Calculated properties

| crystal | method | remark | result |
|---|---|---|---|
| gas-phase reaction Zr(NMe2)3(OiPr) → Zr(NMe2)3 + OiPr | r2SCAN-D4//PBE0-D3(BJ) | not checked against measurements | DH_298 (bond dissociation enthalpy) 464.5 kJ/mol |
| gas-phase reaction SnH3 → SnH2 + H | ωB97M(2)//PBE0-D3(BJ) | - | DH_298 (bond dissociation enthalpy) 204.7 kJ/mol |
| the gas-phase reaction MoCl5(NHMe) → MoCl5 + NHMe | PBE0-D3(BJ) | not checked against measurements | DH_298 (bond dissociation enthalpy) 138.4 kJ/mol; ΔrS(298 K, 1 bar) 173 J/(mol K) |
| gas-phase reaction NbF4(NEt2) → NbF4 + NEt2 | ωB97M(2)//PBE0-D3(BJ) | not checked against measurements | DH_298 (bond dissociation enthalpy) 309.8 kJ/mol |